First-principles data

| Formula | System | Method | Remark | Initial-state chemical shift of the O 1s binding energy from its mean in the defect-free film [eV] | Initial-state oxygen 1s core-electron binding energy minus that of the same atom without the defect [eV] |
|---|---|---|---|---|---|
| amorphous InGaZnO$_4$ | O atom (bonded to 2 In and 2 Ga; 3.12 Å from the defect) at an O vacancy holding one H (charge -1; as H on metal; the missing O was bonded to 2 In, 1 Ga and 1 Zn; nearest metals In at 2.1 Å, Ga at 2.1 Å, Zn at 2.2 Å, In at 2.3 Å and Zn at 3.3 Å) | r2SCAN meta-GGA | not checked against measurements; a learned potential made the glass; it may ionize in a larger cell; metals trap two of the electrons, and in HSE06 such forms are almost never as stable as charge +1; without the cell's charged background, about 0.2 eV higher per unit of positive charge; with the core hole its sign may differ | 0.61 | 0.04 |